When silver incorporated on the hafnium sublattice in HfB₂ (P6/mmm) (rich limits from the elemental reference phases or the onset of spontaneous vacancy formation, neglecting secondary compound phases) is calculated with RPBE on r²SCAN geometries (remark: not checked against measurements; may not be converged with the cell's size), the heat of solution of bulk silver at the Hf-rich limit is 5.71 eV and the heat of solution of bulk silver at the B-rich limit is 2.78 eV. When the reaction N-H* + WF6 → N-WF5* + HF (first ligand exchange) on (10-10) surface of β-Si₃N₄ covered with NH₂ (4.5 nm⁻²) and NH (4.5 nm⁻²) (slab area 1.32 nm² per cell) is calculated with r²SCAN+rVV10 (remark: not checked against measurements; other bonds change too), the final-state energy with the by-product desorbed, referenced to the isolated reactants is -0.76 eV, the reaction energy from isolated reactants to adsorbed products (before desorption) is -1.38 eV and the desorption energy of the gas-phase product is 0.62 eV. When the complex formed by phosphorus incorporated on the germanium sublattice and antimony incorporated on the silicon sublattice in zinc-blende SiGe (ordered alloy, charge state 0) is calculated with r2SCAN (remark: such values missed their lab check; one k-point can split like atoms by about 0.3 eV), the initial-state Si 2p core-level binding-energy shift relative to the perfect crystal, averaged over 3 atoms 2.6 Å from the defect center is 0.25 eV, the initial-state Ge 2p core-level binding-energy shift relative to the perfect crystal, averaged over 3 atoms 3.8 Å from the defect center is 0.04 eV, the initial-state Ge 2p core-level binding-energy shift relative to the perfect crystal, averaged over 2 atoms 3.9 Å from the defect center is 0.12 eV, the initial-state Ge 2p core-level binding-energy shift relative to the perfect crystal, averaged over 3 atoms 4.3 Å from the defect center is -0.14 eV, the initial-state Si 2p core-level binding-energy shift relative to the perfect crystal, averaged over 3 atoms 4.9 Å from the defect center is -0.03 eV and the Si 2p XPS binding energy shift from the pristine host (initial-state approximation, one atom 6.3 Å away from the defect center) is -0.13 eV. We ran HSE06 on the complex formed by gallium incorporated on the aluminum sublattice and yttrium incorporated on the aluminum sublattice in α-Al₂O₃ (charge +1, spin 1/2, about C1 symmetry, nucleus: Al with 6 O at 1.84 to 1.98 Å, 1.87 Å from the atom with the most spin) (remark: the isotropic part lacks core polarization) and found that its principal ²⁷Al hyperfine coupling of smallest magnitude is -18.5 MHz, its intermediate-magnitude principal component of A(²⁷Al) is -20.9 MHz and its largest-magnitude principal value of the ²⁷Al hyperfine tensor is -21.5 MHz.